At the RPBE//r2SCAN+rVV10 level, the reaction HfI4 → HfI3* + I* on bare cubic TaN(100), distorted (slab cell with a surface area of 1.54 nm²) (remark: r2SCAN+rVV10 missed its lab check on barriers; its electronic state is in doubt; the ideal slab's distortion is peculiar to this cell) shows an activation barrier from the adsorbed state of 0.65 eV.

According to r2SCAN+rVV10, the reaction Zr(NMe2)4 → Zr(NMe2)3* + NMe2* (Zr(NMe2)4 = tetrakis(dimethylamido)zirconium) on bare Co(0001) surface (slab cell with a surface area of 0.84 nm²) (remark: this method missed its lab check on barriers; crowded by its periodic images) has an activation barrier from the adsorbed state of 0.37 eV and a ΔETS (vs. separated reactants) of -2.38 eV.

At the ωB97M-V//r2SCAN+rVV10 level, the etch step (*Si)GeH2F → *SiH + GeHF(g) (GeHF leaving) on Si(111) covered by 1 ML H (one per top Si atom) (A = 1.15 nm² per surface cell) (remark: r2SCAN+rVV10 missed its lab check on barriers; a higher saddle may lie on the way; other bonds change too; the products lie above the transition state; the saddle covers only a later part of the step) shows an activation energy of 1.23 eV and an overall barrier including desorption (largest rise from any state to a later one) of 1.41 eV.

At the RPBE//r2SCAN+rVV10 level, the reaction HfCpCl3 → Hf(C5H5)Cl2* + Cl* (HfCpCl3 = trichloro(cyclopentadienyl)hafnium) on bare Pt(111) (1.07 nm² cell) (remark: r2SCAN+rVV10 missed its lab check on barriers; its electronic state is in doubt) shows an activation barrier from the adsorbed state of 0.19 eV and a ΔETS (vs. separated reactants) of 0.82 eV.

According to rev-vdW-DF2//r2SCAN+rVV10, the reaction Ru(tmm)(CO)3 → Ru(tmm)(CO)2* + CO* (Ru(tmm)(CO)3 = tricarbonyl(trimethylenemethane)ruthenium) at a full inhibitor layer of butyltrihydroxysilane (bound by Si(nBu)(OH)3 → SiC4H11O3* + ½ H2; 5.6 per nm²) on bare TiN(100) slab (slab cell with a surface area of 1.78 nm²) (remark: not checked against measurements; a surface atom is drawn up, over an unknown barrier; from a constrained structure, not a true saddle; its electronic state is in doubt) has an activation barrier from the adsorbed state of 10.32 eV.

According to r2SCAN+rVV10, the ligand transfer F* + SiHCl(CH3)2 → H* + SiFCl(CH3)2, which hands H to a top Zn atom (originally bonded to 4 F and 1 O) on fluorinated w-ZnO(10-10) (11.9 F/nm²) (A = 1.34 nm² per surface cell) (remark: this method missed its lab check on barriers; other bonds change too; the surface is metastable, as it has a lower form) has an activation energy from the adsorbed state of 0.60 eV, an apparent activation barrier relative to the separated reactants of -0.05 eV, a reverse reaction barrier with the products still adsorbed of 0.91 eV and an overall barrier including desorption (largest rise from any state to a later one) of 0.87 eV.

According to rev-vdW-DF2//r2SCAN+rVV10, the reaction BuSH → C4H9* + S* + H* (in which further bonds part too; BuSH = butanethiol) on bare W(110) surface (slab cell with a surface area of 1.13 nm²) (remark: r2SCAN+rVV10 missed its lab check on barriers; a lower path may exist) has an activation barrier from the adsorbed state of 0.83 eV and a ΔETS (vs. separated reactants) of -1.04 eV.

According to r2SCAN+rVV10, the etch step (*Si)2GeCl2 + HCl(g) → (*Si)GeCl3 + *SiH (HCl breaking the Ge-Si back bond; once the site has reacted with 1 Cl2) on Si0.5Ge0.5(100)-(2×1), with one Cl on each dimer atom (at a site where one Ge atom starts bonded to Cl at 2.14, Cl at 2.24, Si at 2.37, Si at 2.46 Å, 1.22 nm² cell) (remark: this method missed its lab check on barriers; includes the strain of a crowded layer; one random arrangement of the alloy) has an activation energy from the adsorbed state of 1.46 eV, an apparent activation barrier relative to the separated reactants of 1.27 eV, an Eb,rev of 2.12 eV and an overall barrier (largest rise from any state to a later one) of 1.46 eV.